* SrPdCuGe2 (I-4m2): DFT-PBEsol ΔEf -0.56 eV/atom
* Hf2PS2 (R-3m): rVV10 second-order elastic constant C33 61.79 GPa, second-order elastic constant C44 15.25 GPa, ν_VRH 0.256
* LaTiNO2 (I212121): HISS computed band gap 2.76 eV
* CdMg2Zn2S2Te3 (Cm): r2SCAN+rVV10 average volume per atom 27.1 Å^3/atom
* Ta5VCN5 (P3m1): DFT-PBEsol second-order elastic constant C33 856.6 GPa, second-order elastic constant C44 222.3 GPa, ν_VRH 0.222, longitudinal sound velocity vl (polycrystalline) 6.909 km s⁻¹, transverse acoustic velocity vT in polycrystalline form 4.131 km s⁻¹, Debye temperature ΘD from the average sound velocity 623.6 K
* LaPdNi4 (Cmmm): DFT-HSE06 (remark: doubtful) ΔEf -0.47 eV/atom
* InSH (P-6m2), same cell size and shape as LaSH: HISS computed band gap 0.00 eV
* Ba2Ag5LaSe5S (Cm), (010) in-plane biaxial strain of +1%: DFT-PBEsol (remark: doubtful) static k value 16.0
* InYAuAg (F-43m): DFT-r2SCAN ν_VRH 0.373, longitudinal sound velocity vl (polycrystalline) 3.575 km s⁻¹, transverse acoustic velocity vT in polycrystalline form 1.606 km s⁻¹, Debye temperature ΘD from the average sound velocity 195.7 K
* CdCN2 (R-3m), -0.5% biaxial strain in the (0001) plane: DFT-PBEsol (remark: without LO-TO splitting) maximum zone-center phonon frequency (no LO-TO splitting) 2022 cm⁻¹
* Zn6S3Se2Te (P3m1): DFT-HSE06 lowest optical phonon frequency at Γ (imaginary shown as negative) 32.75 cm⁻¹
* Cs2Li4Br5Cl (I-42m), at 1.5 GPa: r2SCAN0 computed band gap 7.20 eV